{"compound": "4H-SiC", "space_group": "P63mc", "system": "F on C's site next to Sc on Si's site, 4H polytype, charge 0, C1 but nearly Cs symmetry, atom: the defect's F, with 1 Si and 1 Sc as neighbours", "method": "r²SCAN", "bond angle θ(Si-F-Sc) [degrees]": 139}